First-principles data

NaSr2PuO6 in P21/c / r2SCAN / conduction-band density-of-states effective mass: 9.9 m_0 / effective density of states in the conduction band at room temperature: 7.8e+20 per cm³ / energy distance to the next-lowest conduction band with the same spin orientation: 0.00 eV / energy separation to the opposite-spin conduction band minimum: 0.15 eV / effective mass (holes): 5.4 m_0 / valence-band density-of-states effective mass: 5.2 m_0
Cs2LiCl3 in C2/c / r2SCAN+rVV10 / conduction-band density-of-states effective mass: 0.43 m_0 / effective density of states in the conduction band at room temperature: 7e+18 per cm³ / spacing of the two lowest CBs: 0.44 eV / effective mass (holes): 4.0 m_0 / valence-band density-of-states effective mass: 9.1 m_0 / N$_{V}$ (300 K): 6.9e+20 per cm³
Tl$_{3}$TaSeS$_{3}$ in R3m, rhombohedral / r2SCAN+rVV10 / conduction-band density-of-states effective mass: 4.1 m_0 / effective density of states in the conduction band at room temperature: 2.1e+20 per cm³ / spacing of the two lowest CBs: 0.02 eV / effective mass (holes): 0.84 m_0 / valence-band density-of-states effective mass: 2.1 m_0 / N$_{V}$ (300 K): 7.7e+19 per cm³
lithium copper selenide (LiCuSe) in Pnma, orthorhombic / r2SCAN / conduction-band density-of-states effective mass: 0.21 m_0 / effective density of states in the conduction band at room temperature: 2.5e+18 per cm³ / spacing of the two lowest CBs: 0.63 eV / effective mass (holes): 0.71 m_0 / valence-band density-of-states effective mass: 1.9 m_0 / N$_{V}$ (300 K): 6.5e+19 per cm³
Na4Ga3Ge3O12Cl in P-43n / r2SCAN / conduction-band density-of-states effective mass: 0.46 m_0 / effective density of states in the conduction band at room temperature: 7.7e+18 per cm³ / spacing of the two lowest CBs: 1.78 eV / effective mass (holes): 23 m_0 / valence-band density-of-states effective mass: 27 m_0 / N$_{V}$ (300 K): 3.6e+21 per cm³
Bi2SeS2 in Immm / r2SCAN+rVV10 / conduction-band density-of-states effective mass: 0.71 m_0 / effective density of states in the conduction band at room temperature: 1.5e+19 per cm³ / spacing of the two lowest CBs: 0.35 eV / effective mass (holes): 0.31 m_0 / valence-band density-of-states effective mass: 0.94 m_0 / N$_{V}$ (300 K): 2.3e+19 per cm³
C$_{18}$H$_{20}$N$_{2}$O$_{6}$S$_{2}$ in C2, monoclinic / r2SCAN+rVV10 / conduction-band density-of-states effective mass: 9.6 m_0 / effective density of states in the conduction band at room temperature: 7.5e+20 per cm³ / spacing of the two lowest CBs: 0.14 eV / effective mass (holes): 31 m_0 / valence-band density-of-states effective mass: 12 m_0 / N$_{V}$ (300 K): 1.1e+21 per cm³
monoclinic MnAcGeO5 in C2/c, No. 15 / r2SCAN+U / conduction-band density-of-states effective mass: 1.7 m_0 / effective density of states in the conduction band at room temperature: 5.7e+19 per cm³ / energy distance to the next-lowest conduction band with the same spin orientation: 0.05 eV / effective mass (holes): 4.1 m_0 / valence-band density-of-states effective mass: 5.6 m_0 / N$_{V}$ (300 K): 3.3e+20 per cm³
Cs2MnZr3O8 in R3m / r2SCAN+U / conduction-band density-of-states effective mass: 6.1 m_0 / effective density of states in the conduction band at room temperature: 3.8e+20 per cm³ / energy distance to the next-lowest conduction band with the same spin orientation: 0.00 eV / effective mass (holes): 6.3 m_0 / valence-band density-of-states effective mass: 9.8 m_0 / N$_{V}$ (300 K): 7.7e+20 per cm³
strontium sulfide (SrS) in Pm$\bar{3}$m, cubic / r2SCAN / conduction-band density-of-states effective mass: 0.84 m_0 / effective density of states in the conduction band at room temperature: 1.9e+19 per cm³ / spacing of the two lowest CBs: 0.00 eV / effective mass (holes): 0.49 m_0 / valence-band density-of-states effective mass: 1.4 m_0 / N$_{V}$ (300 K): 4e+19 per cm³
AcCoSeO6 in P312 / r2SCAN+U / conduction-band density-of-states effective mass: 3.0 m_0 / effective density of states in the conduction band at room temperature: 1.3e+20 per cm³ / spacing of the two lowest CBs: 0.42 eV / effective mass (holes): 3.7 m_0 / valence-band density-of-states effective mass: 5.2 m_0 / N$_{V}$ (300 K): 2.9e+20 per cm³
Pb$_{2}$Br$_{3}$F in C2/m, monoclinic / r2SCAN+rVV10 / conduction-band density-of-states effective mass: 0.76 m_0 / effective density of states in the conduction band at room temperature: 1.7e+19 per cm³ / spacing of the two lowest CBs: 0.62 eV / effective mass (holes): 1.7 m_0 / valence-band density-of-states effective mass: 1.9 m_0 / N$_{V}$ (300 K): 6.4e+19 per cm³